{"compound": "Ca2BN2F", "space_group": "Pnma", "system": "(210) surface", "method": "r²SCAN", "surface energy σ [J/m2]": 0.67}
{"compound": "monoclinic LaSiTe3", "space_group": "P2_1/c", "method": "r2SCAN+rVV10", "density ρ [g/cm3]": 5.69, "energy relative to competing phases [meV per atom]": 1, "cohesive energy per atom [eV per atom]": 4.33}
{"compound": "Y2MgSe4", "space_group": "Fd-3m", "system": "(111) surface", "method": "r²SCAN", "remark": "perhaps lowered by a distortion", "surface energy σ [J/m2]": 0.70}
{"compound": "orthorhombic Sr2La2O5", "space_group": "Cmce", "method": "r2SCAN+rVV10", "net magnetization [Bohr magnetons per atom]": 0.00}
{"compound": "monoclinic FeCo3B4", "space_group": "Pm", "method": "PBEsol", "net magnetization [Bohr magnetons per atom]": 0.11}
{"compound": "HfRuP", "space_group": "P-62m", "system": "(11-21) surface", "method": "r²SCAN", "surface energy σ [J/m2]": 1.75}
{"compound": "MgHg4S5", "space_group": "I-4m2", "system": "interstitial Co", "method": "the study of a defect (r2SCAN+rVV10, against HSE06's band edges)", "ΔEf of the interstitial (EF at mid-gap, μ of the pure element) [eV]": -0.02}
{"compound": "tetragonal AgCuCdSnSe4", "space_group": "I-4", "method": "HSE06", "calculated lowest direct bandgap [eV]": 0.60, "calculated Eg (with SOC) [eV]": 0.51}
{"compound": "tetragonal Hg4CdTe5", "space_group": "I-4m2", "method": "r2SCAN+rVV10", "net magnetization [Bohr magnetons per atom]": 0.00}
{"compound": "orthorhombic PrAuTe2", "space_group": "Pbcm", "method": "HSE06", "remark": "4f levels left out", "calculated E_gap [eV]": 1.07}
{"compound": "MgMnO3 ilmenite", "method": "r²SCAN", "net magnetization [Bohr magnetons per atom]": 0.00}
{"compound": "Be2GeSiN4", "space_group": "I-4", "method": "r²SCAN", "bulk modulus [GPa]": 223}